Simulation summary

Within GGA-PBE, BaSrTa2N2O4 (I-42m) (remark: doubtful: the cell and its end members may not have kept one structure) is found to have an energy relative to the composition-weighted average of SrTaNO2 and BaTaNO2 in their I4/mcm forms of 11.20 meV/atom.